Calculated properties

low-density amorphous InGaZnO4 (5.24 g/cm³), O atom (neighbours Ga at 1.87 Å (which has 4 O), In at 2.03 Å (5 O), In at 2.19 Å (5 O); 2.39 Å from the defect) at an O vacancy (charge +2; the missing O was bonded to 1 In and 2 Zn; nearest metals Zn at 2.2 Å, In at 2.4 Å, Zn at 3.0 Å, Ga at 3.1 Å and Ga at 3.2 Å) by r²SCAN ΔSCF (remark: not checked against measurements; a learned potential made the glass; without the cell's charged background, about 0.2 eV higher per unit of positive charge) → O 1s core-level binding energy shift relative to the O average in the defect-free film 0.76 eV